{"compound": "orthorhombic Tm₃S₄", "space_group": "No. 65", "method": "r2SCAN+rVV10", "remark": "4f moments left out", "net magnetic moment [μB per atom]": 0.00}
{"compound": "MgZrSb", "space_group": "I4/mmm", "method": "r2SCAN", "net magnetic moment [μB per atom]": 0.00}
{"compound": "monoclinic Co₃Mn₇O₁₁", "space_group": "No. 4", "method": "r2SCAN+U", "remark": "the magnetic order is undecided", "net magnetic moment [μB per atom]": 0.29}
{"compound": "tetragonal MgMnGe", "space_group": "No. 129", "method": "r2SCAN", "net magnetic moment [μB per atom]": 0.00}
{"compound": "Rb2BaGeTe4", "space_group": "P1", "method": "r2SCAN+rVV10", "net magnetic moment [μB per atom]": 0.00}
{"compound": "Sn2OIF", "space_group": "P21/c", "method": "r2SCAN", "net magnetic moment [μB per atom]": 0.00}
{"compound": "rhombohedral NdClF₂", "space_group": "No. 166", "method": "rev-vdW-DF2", "remark": "4f moments left out", "net magnetic moment [μB per atom]": 0.00}
{"compound": "AlB2", "space_group": "R-3m", "method": "r2SCAN", "net magnetic moment [μB per atom]": 0.00}
{"compound": "rhombohedral Ca₂Zr₂N₃", "space_group": "No. 166", "method": "optB86b-vdW", "net magnetic moment [μB per atom]": 0.00}
{"compound": "monoclinic Be₂Ti₃O₈", "space_group": "No. 12", "method": "r2SCANh", "net magnetic moment [μB per atom]": 0.00}
{"compound": "cubic LiSb₄Se₄S₄", "space_group": "No. 216", "method": "r2SCAN+rVV10", "net magnetic moment [μB per atom]": 0.00}
{"compound": "cubic MgTiIr₂", "space_group": "No. 225", "method": "r2SCAN", "net magnetic moment [μB per atom]": 0.00}